Computed values

Task: estimate the r²SCAN result for Rh4AuZn5 [P4/mmm].
Answer: volume 14 Å3/atom

Task: estimate the r²SCAN result for Fe3Co3Ga2 [Pmmm].
Answer: elastic stiffness constant C<sub>11</sub> 344 GPa, elastic stiffness constant C<sub>12</sub> 60.1 GPa, elastic stiffness constant C<sub>13</sub> 150 GPa, elastic stiffness constant C<sub>22</sub> 328 GPa, elastic stiffness constant C<sub>23</sub> 145 GPa and elastic stiffness constant C<sub>33</sub> 200 GPa

Task: estimate the r²SCAN result for GaSnS2 [I4/mcm].
Answer: E<sub>f</sub> -0.5 eV/atom

Task: estimate the r²SCAN result for TiOsSi (titanium osmium silicide) [Ima2, No. 46].
Answer: Im ε<sub>inter</sub> at ħω = 0.5 eV 35, Im ε<sub>inter</sub> at ħω = 0.75 eV 32, Im ε<sub>inter</sub> at ħω = 1 eV 26, Im ε<sub>inter</sub> at ħω = 1.25 eV 22, Im ε<sub>inter</sub> at ħω = 1.5 eV 22 and Im ε<sub>inter</sub> at ħω = 2 eV 27